DFT results

Formula & Symmetry & Case & Theory & Result \\
\hline
NbTiGe$_2$Si$_2$ & C2, #5 & - & PBEsol & formation enthalpy -0.55 eV atom⁻¹ \\
Ni3CuAl4 & Pmmm & neutral Ni-on-Cu antisite, 32-atom cell, from the pure elements & PET-OMat-S (machine-learned potential) & energy of formation -0.86 eV \\